Simulation summary

Within PBEsol on HSE06 geometries, a substitutional cobalt impurity at the hafnium site in hafnium silicate (space group I41/amd) (charge -1, spin 2, about C2v symmetry, nucleus: Si with 4 O at 1.63 to 1.64 Å, 3.61 Å from the atom with the most spin, mean of 2 alike) is found to have a net spin within the atom's Voronoi cell of 0.009 electrons.

Within r2SCAN, a substitutional boron impurity at the gallium site neighboring beryllium at an interstitial site in gallium nitride (charge +2, Cs symmetry, local vibrational mode: the 10th highest of 13, in a phonon gap) (remark: its lab check passed, but had no case like this) is found to have a ¹¹B→¹⁰B isotope shift of the harmonic frequency for the defect's B atom of 1.1 cm-1.

Within LC-ωPBE-D3(BJ)/SMD//B3LYP-D4, Si-O bond breaking by HF(aq) in SiO2 modeled as a SiF3-OSiH3 cluster (2 additional explicit H₂O, etchant at 1 mol L⁻¹, associative reaction path) (remark: this method missed its lab check) is found to have a ΔG of the reactant complex vs. separated reactants (25 °C) of 26.7 kJ/mol, a Gibbs free energy difference ΔG at 25 °C of transition state 1 (Si-F formation accompanied by H transfer) with respect to the sum of the isolated reactants of 32.6 kJ/mol, a G_rel of the 1st intermediate (adduct, T = 25 °C, referenced to separated reactants) of 14.9 kJ/mol, a ΔG‡ of TS2 (Si–O bond making with H transfer, 25 °C) measured from the separated reactants of 49.5 kJ/mol, a ΔG of the second intermediate vs. separated reactants (adduct, 25 °C) of 9.2 kJ/mol and a Gibbs energy ΔG of the Si–O bond-breaking transition state TS3 at 25 °C referenced to infinitely separated reactants of 39.3 kJ/mol.

Within RPBE on r2SCAN geometries, nickel impurity atoms dissolved in ScAl (space group Pm-3m) (element-rich limits at μi = μi(pure element) or where a vacancy formation energy reaches zero, other compounds neglected) (remark: the same calculation in r2SCAN missed its lab check; this route is in doubt) is found to have an equilibrium Ea for Al-vacancy-assisted diffusion from the ground-state site, Sc-rich of 2.33 eV and an equilibrium activation energy Q for diffusion via Al vacancies in the Al-rich limit, measured from its lowest-energy site of 3.98 eV.